First-principles data

r²SCAN+rVV10 predicts that a 5-atom Mg cluster on Ru(0001) covered by a full monolayer of H in fcc hollow sites (minimum-energy surface-parallel geometry) has a shortest Mg-Mg distance within the cluster of 2.95 Å, a shortest distance to a surface H atom of 2.00 Å, a net Bader charge on the cluster of 4.87 e, a net Hirshfeld spin moment on the cluster of 0.0 μB and an adhesion energy against the free cluster frozen in this shape (positive if bound) of 7.86 eV.
r2SCAN gives chlorine interstitial defect in a-In-Ga-O, In/Ga = 1/5 (charge -1, as a chloride ion, with Cl bonded to In at 2.57 Å, In at 2.94 Å) (remark: a learned potential made the glass) a highest harmonic wavenumber of the defect's atoms, with the host held of 242 cm-1 and a Bader charge of that Cl of -0.68 e.
HSE06-D3(BJ)//r²SCAN+rVV10 predicts that the etch step (*O)SiF3 + H2O(g) → *OH + SiF3(OH)(g) (H2O breaking the last Si-O back bond; once the site has reacted with 2 HF) on amorphous SiO₂ surface with 1.4 free OH/nm² (at the silicon atom originally bound to fluorine at 1.56, 1.57 and 1.58 Å and to oxygen at 1.59 Å, with the 1.59 Å bond being cleaved, 1.45 nm² slab model) (remark: not checked against measurements; one patch of a glass that a learned potential made; one site of one small amorphous model; the surface is metastable, as it has a lower form) has an adsorption energy before reaction (negative if bound) of -0.52 eV, a reaction energy (from the separated reactants to the separated products) of 0.35 eV, a reaction energy (from the separated reactants to the separated products, at the best site found) of 0.28 eV, a reaction energy (from the separated reactants to the adsorbed products, before desorption) of -0.46 eV and a desorption energy of the gaseous product of 0.81 eV.
HSE06 predicts that a boron-for-aluminum substitution adjacent to a zirconium-for-aluminum substitution (BAl–ZrAl) in aluminum nitride (ground-state configuration in each charge state) (remark: not checked against measurements) has a relaxation volume (charge +1, Fermi level at the valence band top) of -2.2 Å³, a relaxation volume (charge +1, Fermi level at the conduction band bottom) of 4.8 Å³, a slope of the formation energy with tensile biaxial strain in the (001) plane (charge +1, Fermi level at the valence band top) of 84 meV/%, a slope of the formation energy with tensile strain under uniaxial stress along [100] (charge +1, Fermi level at the valence band top, minimum over orientations) of 16 meV/% and a slope of the formation energy with tensile strain under uniaxial stress along [100] (charge +1, Fermi level at the valence band top, maximum over orientations) of 36 meV/%.
r²SCAN+rVV10 gives a substrate-free HfO₂ film 8 cation layers thick, cut parallel to the (112) plane of the tetragonal P42/nmc crystal (indexed using lattice constants 3.6 × 3.6 × 5.2 Å, double-sided O adsorption as peroxo species, +1 O per face per lateral cell of 36 Å²) (remark: not checked against measurements) a spacing between cation layers 1 and 2 (counted from the surface, mean of both faces) of 1.543 Å, a spacing between cation layers 2 and 3 (counted from the surface, mean of both faces) of 1.915 Å, a spacing between cation layers 3 and 4 (counted from the surface, mean of both faces) of 1.838 Å and a spacing between cation layers 4 and 5 (counted from the surface, mean of both faces) of 1.744 Å.
r²SCAN+rVV10 gives Ti-substituted Pca2₁ ZrO₂, 12.5% of cation sites ((001) film, -2% biaxial strain, one Zr₂₈Ti₄O₆₄ SQS, lowest-barrier unconstrained switching path found, 32 f.u.) (remark: not checked against measurements; the path passes a structure below both polar states) a switching barrier of 20.7 meV per formula unit.
r²SCAN ΔSCF gives Si on Hf's site next to Ti on Hf's site in HfSiO4 in I41/amd (charge 0, atom: Si with 5 O at 1.72 to 1.91 Å and 1 Si at 2.55 Å, part of the defect) (remark: such values missed their lab check; the frozen core may make Si's shifts 10 to 20% too large) a core-level Si 2p binding-energy shift (relative to the perfect crystal) of 2.32 eV, an initial-state part of the Si 2p shift (relative to the perfect crystal) of 2.64 eV and a final-state (screening) part of the Si 2p shift (relative to the perfect crystal) of -0.32 eV.
HSE06 predicts that an iron-for-zirconium substitution (FeZr) in orthorhombic lead zirconate (remark: a charge may not be stable; a further charge may be stable; this method missed its lab check) has a lowest stable charge of -4 e.
RPBE//rev-vdW-DF2 predicts that SiH₂I₂(a) → SiHI₂(a) + H(a) on Si-terminated CoSi₂(111) predosed to a coverage of 9.0 Cl atoms/nm² (slab area 1.12 × 10⁻¹⁴ cm² per cell) (remark: the surface itself rearranges; the layer rearranges into a higher form than its reference, and a lower one may exist; may include a further rebuilding of the surface; the reactant is unbound in this method, so this means little) has an activation barrier from the adsorbed reactant of 3.20 eV.
ωB97X-D3(BJ) predicts that the association complex formed by NbF₅ and SiCl(CH₃)₃ in the gas phase before they exchange ligands to yield NbClF₄ and SiF(CH₃)₃ (in the singlet electronic state) has a Nb-F distance (bond that the reaction breaks) of 1.88 Å, a Nb-F Mayer bond order (bond that the reaction breaks) of 0.87, a Si-Cl distance (bond that the reaction breaks) of 2.14 Å, a Si-Cl Mayer bond order (bond that the reaction breaks) of 0.84, a Nb-Cl distance (bond that the reaction forms) of 2.72 Å and a Nb-Cl Mayer bond order (bond that the reaction forms) of 0.39.
HSE06 gives hydrogen interstitial close to the amorphous Y₂O₃/amorphous SiO₂ interface (site in a-SiO₂ at 2.0 Å from interface no. 1, bound to 1 O in the +1 state and to 1 Si in the -1 state) (remark: one site in one model; includes a wider rearrangement of the stack; the H stays a proton, with its electrons on the stack's own atoms; not converged with the cell's size; this method missed its lab check) an effective correlation energy U (charge 0) of -3.40 eV.
r²SCAN on r²SCAN+rVV10 geometries predicts that a surface O atom (bonded to H and Al, and to Nb of the adsorbate; donating an H bond to O; 0.8 Å above the adsorbate-free surface's top heavy atom) beside intact adsorbed NbCl5 on hydroxylated α-Al2O3(0001), with 15.3 bridging OH per nm² (coverage 0.73 per nm²) (remark: a bond of the surface opens) has a Bader charge of O (ground state) of -1.33 e and a Bader charge of O (with the core hole, counting its charge) of -0.87 e.
RPBE on r²SCAN geometries gives Co on Ni's site at the antiphase boundary on (110) in NiAl in Pm-3m (with a shift of 1/2[1-11], after sliding sideways from the ideal structure) (remark: not checked against measurements; this method finds another magnetic state) a segregation energy (on the site nearest the fault plane, negative if bound) of 0.098 eV and a segregation energy (on the site near the fault that is lowest in r2SCAN, but not in this method, negative if bound) of 0.006 eV.
r²SCAN molecular dynamics predicts that the recoil ejection of SiBr from the surface of hydrogen-terminated silicon (111) surface (one H per topmost atom) after replacing 0.9 hydrogen atoms per square nanometer with bromine (outward momentum normal to the surface imparted to the entire SiBr moiety, attached via 3 Si–Si bonds with its Si lying 2.26 Å beneath the topmost atom, 1.15 nm² simulation cell, 0 K) (remark: not checked against measurements; it's so stretched that it may come apart) has an outward kinetic energy left to the SiBr once it has escaped (estimated after a recoil of 18.78 eV) of 7.35 eV.
HSE06 gives a sulfur-for-oxygen substitution (SO) in ordered Hf₀.₅Zr₀.₅O₂ in Pc, no. 7 (on the O sublattice with 1 Hf and 2 Zr neighbours, average bond length 2.11 Å, total magnetization 0 μB for q = 0 and 1 μB for q = -1, in a metastable structure at q = 0) (remark: from an extrapolated curve; such values missed their lab check) a relaxation energy (charge -1, from the geometry of charge 0) of 0.60 eV and a Huang Rhys factor (charge -1, from the geometry of charge 0) of 13.
r²SCAN ΔSCF predicts that an O atom (neighbours Zn at 1.98 Å (which has 4 O), In at 2.18 Å (5 O), In at 2.23 Å (6 O), Zn at 2.24 Å (3 O); 3.2 Å from the defect) at an O vacancy (charge 0; the missing O was bonded to 3 Zn; nearest metals Zn at 1.5 Å, Zn at 1.7 Å, Zn at 1.7 Å, Zn at 2.9 Å and Zn at 3.2 Å) in amorphous ternary oxide containing indium and zinc in a mole ratio of 1 to 2 (remark: not checked against measurements; a learned potential made the glass) has a core-level O 1s binding-energy shift (relative to its element's mean in the defect-free film) of -0.11 eV.